Simulation summary

We ran r²SCAN+U+rVV10 on TlCoInCl6 (C2) and found that its average electron effective mass is 22.00 m_e.
When KNiUS$_{3}$ (Cmcm) is calculated with r²SCAN, the average Bader volume per K atom is 21.0 Å³, the average Bader volume per Ni atom is 12.9 Å³, the average Bader volume per U atom is 18.9 Å³ and the average Bader volume per S atom is 28.6 Å³.
When La8CoNiIr2 (Cmmm) is calculated with r²SCAN, the volume is 32.8 Å3/atom.
When CuHgPO4 (C2/m) is calculated with r²SCAN, the Weiss temperature θ$_{W}$ is -92 K.
We ran r²SCAN on Pt2Cu3Zn (P21/m) and found that its V$_{zz}$ at the Zn nucleus is 4.75 ×10²¹ V/m², its η of the EFG at Zn is 0.02, its magnitude of C$_{Q}$(Zn) is 14.0 MHz and its highest nuclear quadrupole resonance frequency of zinc is 4.20 MHz.
We ran r²SCAN on YNi2Zn2 (I4/mmm) and found that its bandwidth of hyperbolic dispersion is 0.00 eV and its mean interband ε″ (800–2500 nm) is 47.
We ran r²SCAN+rVV10 shifted to the HSE06 gap on C$_{20}$H$_{34}$N$_{4}$O$_{8}$ (P-1) and found that its static index of refraction (electronic only) is 1.65, its high-frequency dielectric constant ε$_{∞}$ is 2.73, its index of refraction n for 589 nm light is 1.67, its optical birefringence (λ → ∞) is 0.183, its refractive-index anisotropy at 589 nm is 0.199 and its Abbe no. is 40.
We ran r²SCAN on FeNi2Pt8 (C2/m) and found that its orbital-resolved DOS at E$_{F}$ for Fe 3d (eV⁻¹ per Fe atom) is 0.55, its orbital-resolved DOS at E$_{F}$ for Ni 3d (eV⁻¹ per Ni atom) is 1.27 and its orbital-resolved DOS at E$_{F}$ for Pt 5d (eV⁻¹ per Pt atom) is 0.68.
When PrBi (Fm-3m) is calculated with r²SCAN+rVV10, the volume is 34.7 Å3/atom.
We ran r²SCAN on TiTaCAs (P-3m1) and found that its average Bader volume per Ti atom is 9.2 Å³, its average Bader volume per Ta atom is 12.2 Å³, its average Bader volume per C atom is 13.0 Å³ and its average Bader volume per As atom is 20.6 Å³.
When Nb$_{4}$B$_{3}$C$_{2}$ (Cmcm) is calculated with r²SCAN, the elastic modulus c$_{11}$ is 529 GPa, the elastic modulus c$_{12}$ is 162 GPa, the elastic modulus c$_{13}$ is 183 GPa, the elastic modulus c$_{22}$ is 581 GPa, the elastic modulus c$_{23}$ is 138 GPa and the elastic modulus c$_{33}$ is 577 GPa.
We ran r²SCAN on Ag$_{5}$SnSe$_{6}$ (C2/m) and found that its interband ε$_{2}$ at 0.5 eV is 72, its interband ε$_{2}$ at 0.75 eV is 45, its interband ε$_{2}$ at 1 eV is 26, its interband ε$_{2}$ at 1.25 eV is 15, its interband ε$_{2}$ at 1.5 eV is 11 and its interband ε$_{2}$ at 2 eV is 4.8.